Q: What does dielectric-dependent PBE0 give for amorphous Hf0.7Al0.3O1.85 on GaN (remark: a learned potential made the glass)?
A: The theoretical band-gap energy of the gate insulator is 6.38 eV.

Q: What does r2SCAN+rVV10 with HSE06 band edges give for the SiGe(110) (F-43m)/Sr2Nb2O7(010) (Cmc2_1) heterojunction, coincidence cell 2?
A: The VBM of SiGe relative to Sr2Nb2O7 is 3.46 eV and the CBM of SiGe relative to Sr2Nb2O7 is 0.421 eV.

Task: estimate the r2SCAN result for the (061) surface of LaMnSi2 (Cmcm).
Answer: work function Φ 3.56 eV

Task: estimate the r2SCAN+rVV10 result for F-43m LiZnP(110) on Pnma Ca3AsN(100).
Answer: W_sep 1.23 J m-2, minimum interfacial distance 1.99 Å and interfacial dipole shift 1.92 eV

Task: estimate the HSE06 with r2SCAN's spin-orbit shift result for a SnO/HgI2 van der Waals heterostructure.
Answer: theoretical bandgap of HgI2 2.56 eV and theoretical bandgap of SnO 3.96 eV

Q: What does r2SCAN+rVV10 give for P63/mmc Li3P(0001) on Fm-3m LaP(100)?
A: The W_sep is 0.639 J m-2, the minimum interfacial distance is 2.46 Å and the interfacial dipole shift is -0.742 eV.

Q: What does HSE06 with spin–orbit coupling give for the SiGe (Ge fraction 0.125)/SiGe (Ge fraction 0.4375) heterojunction on Si(001)?
A: The CBM of Si0.5625Ge0.4375 relative to Si0.875Ge0.125 is 0.117 eV, the VBM of Si0.875Ge0.125 relative to Si0.5625Ge0.4375 is -0.323 eV, the theoretical bandgap of Si0.875Ge0.125 is 1.02 eV and the theoretical bandgap of Si0.5625Ge0.4375 is 0.816 eV.

Q: What does r2SCAN give for cubic Rh7Ir (Fm-3m)?
A: The V/N is 13.8 A^3/atom.

Q: What does HSE06 with r2SCAN's spin-orbit shift give for a CdBr2/GaS van der Waals heterostructure?
A: The theoretical bandgap of GaS is 3.30 eV and the theoretical bandgap of CdBr2 is 4.38 eV.

Q: What does r2SCAN+rVV10 with HSE06 band edges give for R-3m Sb2Te2Se(0001) on F-43m CdS(111)A?
A: The VBM of Sb2Te2Se relative to CdS is 0.761 eV and the CBM of Sb2Te2Se relative to CdS is -1.14 eV.

Task: estimate the r2SCAN+rVV10 result for I222 Ag2BaSnSe4(100) on F-43m ZnS(110).
Answer: W_sep 0.359 J m-2, minimum interfacial distance 2.42 Å and interfacial dipole shift -0.0691 eV

Q: What does r2SCAN+rVV10 give for Ti(0001) (P6_3/mmc) on an Au(111) (Fm-3m) substrate?
A: The W_sep is 4.47 J m-2, the minimum interfacial distance is 2.76 Å and the contact potential difference (CPD) is -0.545 eV.

Task: estimate the r2SCAN+rVV10 with HSE06 band edges result for P-3m1 BaMg2P2(10-11) on I-42d CuGaSe2(103).
Answer: VBM of BaMg2P2 relative to CuGaSe2 0.0806 eV and CBM of BaMg2P2 relative to CuGaSe2 0.473 eV

Task: estimate the a dielectric-dependent hybrid with spin–orbit coupling result for the β-(Al0.625Ga0.375)2O3/β-(Al0.25Ga0.75)2O3 heterojunction on β-(Al0.25Ga0.75)2O3(001).
Answer: CBM of β-(Al0.25Ga0.75)2O3 relative to β-(Al0.625Ga0.375)2O3 -0.762 eV, theoretical bandgap of β-(Al0.625Ga0.375)2O3 6.49 eV and theoretical bandgap of β-(Al0.25Ga0.75)2O3 5.55 eV

Task: estimate the r2SCAN+rVV10 with HSE06 band edges result for the Sc2Te3(001) (Fddd)/SiO2(10-11) (P3_221) heterojunction, coincidence cell 2.
Answer: VBM of Sc2Te3 relative to SiO2 4.06 eV and CBM of Sc2Te3 relative to SiO2 -3.48 eV

Q: What does r2SCAN+rVV10 with HSE06 band edges give for the InSe(0001) (P-6m2)/BaTiO3(100) (P4mm) heterojunction, coincidence cell 2?
A: The VBM of InSe relative to BaTiO3 is 1.70 eV and the CBM of InSe relative to BaTiO3 is -0.486 eV.